Computed values

Calculations on ScAlO3 (space group C2/m) (-1.6% biaxial strain in the (001) plane) with DFT (PBEsol) yield an energy relative to the unstrained cell of 6.538 meV/atom and a mean in-plane stress, positive in tension of -5.571 GPa.